Computed values

Formula	System	Method	Result
epsilon-FeSi-type nickel monosilicide	-	DFT (PBE)	density of electronic states g(E) within roughly 0.2 eV on either side of the Fermi level 0.350 states/eV per atom
rock-salt zirconium monophosphide	pressurized to 7.5 GPa	LAK	density of electronic states g(E) within roughly 0.2 eV on either side of the Fermi level 0.427 states/eV per atom; ⟨vF⟩ 8.519 10⁵ m/s